Compound & Functional & Remark & n-type SBH [eV] & p-type SBH [eV] \\
\hline
interface between V and BeTe(001) & r2SCAN with HSE06 band edges & this method failed a lab check: a barrier's change between two contacts on one III–V crystal; this method failed a lab check: a barrier's change between two nitrides or other such compounds on Si or Ge & 2.11 & 0.30 \\
interface between YRh$_{5}$ and 3C-SiC(001) & r2SCAN with HSE06 band edges & this method failed its lab check & 0.65 & 1.57 \\